DFT results

crystal	space group	case	method	result	experiment
Tl3TaPo4	I-43m	-	HSE06 with spin-orbit coupling	computed VBM–CBM gap 0.89 eV	-
B2O2S	R3	-	DFT-PBE	net spin moment 0.00 μB per atom	-
GaZr4Se8	F-43m	-	DFT-PBE	atomic volume 25.1 Å3/atom	-
Li2Ti3Ag5	P4/nmm	-	the learned potential PET-MAD, at its own relaxed structure and not DFT's	mean atomic volume of the MLFF-optimized structure 17.17 Å3/atom; formation energy from a machine learning potential at its own optimized geometries -0.069 eV per atom; ΔE_MLIP vs. competing phases (all phases MLIP-relaxed) 35 meV atom⁻¹	-
TiZnN2	P3m1	-	the RPA on the volume (on PBEsol's orbitals)	RPA equilibrium volume 10.71 Å3/atom	-
AgTlSe	P4/nmm	-	r2SCANh	computed VBM–CBM gap 1.06 eV	-
MgFeO2	C2/m	double counting: following, kelvin: 600	PBEsol+DMFT at 600 K, paramagnetic	computed energy gap of the paramagnetic state from dynamical mean-field theory 3.1 eV; DMFT long-time local moment along one axis in the paramagnetic state, maximum over sites 3.9 Bohr magnetons; largest DMFT instantaneous on-site magnetic moment (z component) 3.88 Bohr magnetons	-
FeScC	P-62m	-	DFT-PBE	atomic volume 10.8 Å3/atom	-
PdMgYGe2	I-4m2	-	DFT (r2SCAN)	crystal density 6.44 g cm⁻³; energy of cohesion 4.30 eV per atom; DOS(E_F) 0.22 per eV per atom	-
CuCo9Zr3Si6	P6/mmm	spin polarization neglected	DFT (r2SCAN)	crystal density 7.33 g cm⁻³; energy of cohesion 5.29 eV per atom; DOS(E_F) 0.67 per eV per atom	-
Fe3Rh4Sb5	P-43m	-	DFT (r2SCAN)	net spin moment 0.99 μB per atom	-
Bi2Sn4In3Au3	P3m1	-	DFT (r2SCAN)	E_f -0.10 eV per atom	-
NaSbSeS	Cc	-	DFT (r2SCAN)	crystal density 3.91 g cm⁻³; formation energy with respect to competing phases 25 meV atom⁻¹; energy of cohesion 3.03 eV per atom	-
HfLi2N2	Pmma	-	hybrid DFT (HSE06)	computed min. direct gap 3.24 eV	-
Ir6FeMn3	I4/mmm	-	DFT (r2SCAN)	atomic volume 13.7 Å3/atom	-
Sr2NbN3	Cmc21	-	DFT (r2SCAN)	crystal density 4.57 g cm⁻³; formation energy with respect to competing phases -200 meV atom⁻¹; energy of cohesion 5.35 eV per atom	-
CsAgH2	I-42d	-	hybrid DFT (HSE06)	net spin moment 0.00 μB per atom	-
MgTi2O10As2	P2_1/c	-	DFT (r2SCAN)	net spin moment 0.00 μB per atom	-
Mg2BaF6	P4/mmm	-	DFT (r2SCAN)	computed VBM–CBM gap 8.25 eV	-
γ-ZrCuLi2O4	-	-	DFT (r2SCAN)	E_f -2.37 eV per atom	-
Al2Fe2Mn11Si3	I-4m2	-	DFT (r2SCAN)	largest atomic magnetic moment 3.44 Bohr magnetons; μ_0M_s 0.33 T; magnitude of the spin polarisation P at the Fermi energy 64 %	-
CuOHF	Pc	-	constrained RPA (on PBEsol's bands without spin)	U_cRPA (frontier d bands) 1.9 eV; correlation strength U/W of the frontier d bands from constrained RPA 1.27; ion-to-ion electron-transfer cost over the orbitals' spread due to hopping 1.46	-
BaNi2BeGe	Pnma	-	r2SCAN+rVV10	E_f -0.30 eV per atom	-
PtNi3Th4	Pmc2_1	-	DFT (r2SCAN)	atomic volume 22.4 Å3/atom	-
InNa3Cs2Te4	C222	-	DFT-PBE	crystal density 3.93 g cm⁻³; formation energy with respect to competing phases -10 meV atom⁻¹; energy of cohesion 2.58 eV per atom	-
Co2FeMg	Fm-3m	-	DFT-PBE	largest atomic magnetic moment 2.65 Bohr magnetons; μ_0M_s 1.15 T; magnitude of the spin polarisation P at the Fermi energy 57 %; energy gain of the FM state over the most stable alternative spin configuration 107 meV per magnetic atom	-
CsI	Fm-3m	-	DFT-PBE	crystal density 3.56 g cm⁻³; formation energy with respect to competing phases -817 meV atom⁻¹; energy of cohesion 2.59 eV per atom	CsI (bcc, Pm-3m): cohesive energy 2.67 eV per atom; CsI (cubic, Pm-3m): density 4.51 g/cm³ (298 K)
Os4Ta5	C2/m	-	DFT-PBE	E_f -0.21 eV per atom	-
AlCsI4	P2_1/m	-	r2SCAN+rVV10	atomic volume 44.7 Å3/atom	-
SnPbAsS	P4/nmm	-	DFT (r2SCAN)	net spin moment 0.00 μB per atom	-
Ca2Ag3Al14	R-3m	-	DFT (r2SCAN)	crystal density 3.72 g cm⁻³; formation energy with respect to competing phases 81 meV atom⁻¹; energy of cohesion 3.40 eV per atom; DOS(E_F) 0.41 per eV per atom	-
ordered Hf0.5Zr0.5Br2	P-6m2	gap: HSE06, wavelength: 589, thickness: 500	r2SCAN+rVV10	computed E_P at the smallest direct gap 0.14 eV	-